| Compound | Space group | Functional | Result |
|---|---|---|---|
| Mo2NbTi | P4/mmm, no. 123 | r²SCAN | magnitude of C_Q(Nb) 8.94 MHz; highest nuclear quadrupole resonance frequency of niobium 1.49 MHz; electric field gradient (EFG) V_zz at molybdenum nuclei -1.55 ×10²¹ V/m²; quadrupole asymmetry parameter for molybdenum 0.60; magnitude of C_Q(Mo) 0.827 MHz; highest nuclear quadrupole resonance frequency of molybdenum 0.234 MHz |
| Zr3Rh2Si3 | Cmcm | r²SCAN | average imaginary part of the interband relative permittivity (800–2500 nm) 25 |
| Y4PtTe3 | Cmmm | r2SCAN+rVV10 | ⟨q_Bader⟩(Y) 1.73 e; ⟨q_Bader⟩(Pt) -2.55 e; ⟨q_Bader⟩(Te) -1.45 e |
| MoV2B2 | P4/mbm, no. 127 | r²SCAN | ħω_p (intraband, unscreened) 3.92 eV; smallest principal Drude plasma energy ħω_p 3.64 eV; lowest plasmon energy 12.40 eV; absorptance averaged over the solar spectrum in the opaque limit 41 %; luminous transmittance T_lum for a 10 nm thin film 16 %; spectral width of the indefinite-permittivity range 0.00 eV |
| HgMgAcH | P4/nmm, no. 129 | r²SCAN | D(E_F) 0.49 per eV per atom |
| RuSc2C2 | P4/mbm, no. 127 | r²SCAN | average imaginary part of the interband relative permittivity (800–2500 nm) 22 |
| PtGeAs | P21/c, no. 14 | r2SCAN shifted to the HSE06 gap | computed absorption onset energy minus bandgap 0.42 eV; direct absorption onset at α = 10 μm⁻¹ 0.88 eV; direct absorption coefficient at 589 nm 45 per μm; limiting efficiency of a 0.5-micrometre-thick solar cell based on the direct absorption spectrum 1.3 % |
| Cu6PdSr2Si | R-3m, no. 166 | r²SCAN | worst-axis resistivity scaling figure of merit ρ_0 × λ 34.3 ×10⁻¹⁶ Ω m² |
| Ir2YGe2 | I4/mmm, no. 139 | r²SCAN | shear modulus G 86.5 GPa; Young's modulus 221 GPa; Poisson's ratio σ 0.28; calculated density 11.7 g cm⁻³; hydrostatic bulk modulus 166 GPa; A_U 0.13 |
| CuCaF6 | R-3m, no. 166 | r²SCAN | worst-axis resistivity scaling figure of merit ρ_0 × λ 47.0 ×10⁻¹⁶ Ω m²; degree of spin polarization of the current 100 % |
| AuRu2La3 | P4/mmm, no. 123 | r²SCAN | bulk modulus K 84 GPa |
| OsDy3 | Pnma, no. 62 | r²SCAN | formation energy from the elements -0.30 eV per atom |
| GaAgBa | C2/m, no. 12 | r²SCAN | Ba 5d contribution to N(E_F) in states per eV per Ba atom 0.47; Ag 4d contribution to N(E_F) in states per eV per Ag atom 0.039; Ga 4s contribution to N(E_F) in states per eV per Ga atom 0.033; Ga 4p contribution to N(E_F) in states per eV per Ga atom 0.51 |
| PdKHCl6 | P-1, no. 2 | r2SCAN+rVV10 shifted to the HSE06 gap | 589 nm refractive index along an indicatrix axis inclined at 19° to b 2.41; index of refraction at 589 nm for light polarized 41° from the c-axis 2.71; refractive index at 589 nm for light polarized at 43° to a 2.93 |
| Ca4MgAl2Si3O14 | P1 | GW (G₀W₀@r2SCAN) | computed band gap 7.37 eV |
| CuS2C2N2 | P-1, no. 2 | r2SCAN+rVV10 | number of 3p electrons per sulfur atom in filled states 4.2; centroid of the occupied S 3p PDOS (E_VBM = 0) -2.81 eV |